DFT results

hcp Ru (P63/mmc), Pt migration by the vacancy mechanism, path: the lowest for long-range travel within one plane, on Ru's site, paired with a vacancy of Ru / PBEsol (remark: a rival form or path lies close; this method missed its lab check) / pressure derivative of the migration barrier, dE_m/dP 2.7 Å3 / slope of migration energy vs. tensile biaxial strain in the (001) plane -79 meV/% / smallest signed change in migration barrier per unit tensile strain over all orientations, uniaxial stress along [100] -60 meV/% / (∂E_m/∂ε)_max over orientations, uniaxial stress along [100], tension positive 32 meV/%
fcc copper, vacancy-mediated Ga diffusion on the Cu sublattice, path: the lowest for long-range travel / PBEsol (remark: a rival form or path lies close; this method missed its lab check) / pressure derivative of the migration barrier, dE_m/dP 1.6 Å3 / rate of change of the diffusion barrier with equibiaxial tensile strain in the (111) plane, lowest value over orientations -26 meV/% / highest slope of migration energy vs. tensile biaxial strain in the (111) plane among hop orientations -16 meV/% / smallest signed change in migration barrier per unit tensile strain over all orientations, uniaxial stress along [100] -61 meV/% / (∂E_m/∂ε)_max over orientations, uniaxial stress along [100], tension positive 27 meV/%